| Crystal | Symmetry | Case | Method | Remark | Result |
|---|---|---|---|---|---|
| YMg5Pd6 | Cmmm | - | r²SCAN | - | compression modulus 99 GPa |
| B1 CaPo | - | - | r2SCAN+rVV10 | - | shear modulus G 24 GPa; elastic modulus 59 GPa |
| ScSbS3 | P21/m | (001) surface | the study of adsorption in HSE06+D4 (starting from r2SCAN+rVV10's structures) | - | ΔE_H* (HSE06+D4) 1.04 eV |
| Ca2Ge7O16 | P-4b2, tetragonal | (111) surface plane | r²SCAN | - | surface energy σ 1.28 J/m² |
| Er2PbC | P6_3/mmc, hexagonal | - | r²SCAN | - | mass density 10.44 g/cm^3; E_compound − E_competing phases -34 meV per atom; total DOS at the Fermi energy 0.41 per eV per atom |
| Ni4HgSb12 | Im-3, cubic | - | r2SCAN+rVV10 | - | mass density 8.10 g/cm^3; E_compound − E_competing phases 16 meV per atom; atomization energy per atom 3.28 eV per atom; total DOS at the Fermi energy 0.55 per eV per atom |
| PbCd7Zn8Se8S8 | P1, triclinic | - | G0W0 with spin-orbit coupling | - | theoretical band gap Eg 1.72 eV |
| CaBi4O8 | P-1, triclinic | - | r²SCAN | - | formation energy from the elements -1.40 eV per atom |
| Ca4MgN | C2/m, monoclinic | - | optB86b-vdW | - | mass density 1.90 g/cm^3; E_compound − E_competing phases 125 meV per atom; total DOS at the Fermi energy 0.68 per eV per atom |
| MgSnN2 | Pna2_1, orthorhombic | (110) surface plane | r2SCAN+rVV10 | may be polar | surface energy σ 2.01 J/m² |
| CsUBr6 | R-3, rhombohedral | - | HSE06 | - | theoretical band gap Eg 2.94 eV |
| Mo6Fe3NiN2 | P2_1, monoclinic | (110) surface plane | PET-MAD | - | ΔE_ads of undissociated NH3 (relaxed and computed with an ML potential) -1.34 eV |